Simulation summary

Cu₂TeCl₂ (R3) | r2SCAN+rVV10 | density ρ 4.20 g/cm³ | signed distance to the hull of all other phases (positive above) 71 meV/atom | atomisation energy per atom 3.14 eV/atom
TmAgTe₂ (P-3m1) | r2SCAN+rVV10 | density ρ 7.93 g/cm³ | signed distance to the hull of all other phases (positive above) 8 meV/atom [measured: TmAgTe2 (trigonal, CuScS2 type, P3m1): density 7.93 g/cm³ (X-ray)]
Sc2BiSe (R-3m) | r2SCAN | density ρ 6.66 g/cm³ | signed distance to the hull of all other phases (positive above) 53 meV/atom | atomisation energy per atom 4.51 eV/atom | density of states at the Fermi energy 0.52 per eV per atom
tantalum heminitride (Ta₂N) (P-3m1) | r2SCAN | density ρ 15.58 g/cm³ | atomisation energy per atom 7.81 eV/atom | density of states at the Fermi energy 0.374 per eV per atom [measured: Ta2N (P63/mmc): cohesive energy 7.98 eV per atom (atomization enthalpy at 298 K, thermochemical cycle); Ta2N (hexagonal L'3, P63/mmc): density 15.86 g/cm³ (X-ray density)]
Ba₂₄Ge₇ReO₄₀ (I-4m2) | r2SCANh | density ρ 6.15 g/cm³ | signed distance to the hull of all other phases (positive above) 22 meV/atom
tetragonal SiS2 (I-42d) | r2SCAN | density ρ 2.28 g/cm³ | signed distance to the hull of all other phases (positive above) 22 meV/atom | atomisation energy per atom 4.26 eV/atom [measured: SiS2 (Ibam): cohesive energy 4.21 eV per atom (heats of formation); SiS2 (orthorhombic, Ibam): density 2.04 g/cm³]
ThRh₃C (Pm-3m) | r2SCAN+rVV10 | density ρ 12.13 g/cm³ | atomisation energy per atom 6.75 eV/atom | density of states at the Fermi energy 1.059 per eV per atom
Al₂Te₂Se (Imm2) | r2SCAN+rVV10 | density ρ 4.33 g/cm³ | signed distance to the hull of all other phases (positive above) 22 meV/atom | atomisation energy per atom 3.71 eV/atom
Ba₈Mn₈O₂₁ (Pm) | r2SCAN+U | density ρ 5.91 g/cm³ | signed distance to the hull of all other phases (positive above) -1 meV/atom
Rb24La7YSb16O48 (P-3m1) | r2SCAN | density ρ 4.73 g/cm³ | signed distance to the hull of all other phases (positive above) 1 meV/atom | atomisation energy per atom 4.50 eV/atom
La₄Au₂O (Cmce) | r2SCAN+rVV10 | density ρ 8.55 g/cm³ | signed distance to the hull of all other phases (positive above) 39 meV/atom | atomisation energy per atom 5.28 eV/atom | density of states at the Fermi energy 0.84 per eV per atom
ZrIn3 (I4/mmm) | r2SCAN | density ρ 8.12 g/cm³ | signed distance to the hull of all other phases (positive above) -4 meV/atom | atomisation energy per atom 3.55 eV/atom | density of states at the Fermi energy 0.28 per eV per atom
Ba₄PbO₆ (R-3c) | r2SCAN | density ρ 6.89 g/cm³ | signed distance to the hull of all other phases (positive above) 1 meV/atom | atomisation energy per atom 4.96 eV/atom
tantalum nickel sulfide (Ta₂NiS₅) (Cmcm) | r2SCAN+rVV10 | density ρ 6.12 g/cm³ | signed distance to the hull of all other phases (positive above) 1 meV/atom | atomisation energy per atom 5.69 eV/atom | density of states at the Fermi energy 0.10 per eV per atom
A15 V₃Ge (Pm-3n), NSP calculation | r2SCAN | density ρ 7.05 g/cm³ | atomisation energy per atom 4.86 eV/atom | density of states at the Fermi energy 1.593 per eV per atom
Rb2CuTaSe4 (Fddd) | r2SCAN+rVV10 | density ρ 5.02 g/cm³ | signed distance to the hull of all other phases (positive above) -11 meV/atom | atomisation energy per atom 4.23 eV/atom
strontium yttrium tantalate (Sr₂YTaO₆) (P2₁/c) | r2SCAN | density ρ 6.38 g/cm³ | signed distance to the hull of all other phases (positive above) -45 meV/atom | atomisation energy per atom 6.74 eV/atom
Sr₄Ni₃O₉ (P321) | r2SCAN+U | density ρ 5.55 g/cm³ | signed distance to the hull of all other phases (positive above) -5 meV/atom
Bi2Se (P-3m1) | r2SCAN+rVV10 | density ρ 8.87 g/cm³ | signed distance to the hull of all other phases (positive above) 58 meV/atom | atomisation energy per atom 2.78 eV/atom | density of states at the Fermi energy 0.47 per eV per atom
Zr₃Sn₂S₈ (C2/m) | r2SCAN | density ρ 3.94 g/cm³ | atomisation energy per atom 4.98 eV/atom
titanium trisulphide (TiS₃) (P2₁/m) | r2SCAN+rVV10 | density ρ 3.22 g/cm³ | signed distance to the hull of all other phases (positive above) -24 meV/atom | atomisation energy per atom 4.68 eV/atom [measured: density 3.22 g/cm³ (pycnometry)]
Bi₆TeO₁₂ (R-3) | r2SCAN+rVV10 | density ρ 8.96 g/cm³ | signed distance to the hull of all other phases (positive above) 17 meV/atom | atomisation energy per atom 4.08 eV/atom
ZrCr₄₇C₄₈ (P-62m) | r2SCAN | density ρ 6.49 g/cm³ | signed distance to the hull of all other phases (positive above) 130 meV/atom | atomisation energy per atom 5.47 eV/atom | density of states at the Fermi energy 0.31 per eV per atom
KMg₄(PO₄)₃ (Pnnm) | r2SCAN | density ρ 2.90 g/cm³ | signed distance to the hull of all other phases (positive above) -9 meV/atom | atomisation energy per atom 5.41 eV/atom [measured: density 2.898 g/cm³ (orthorhombic, X-ray density)]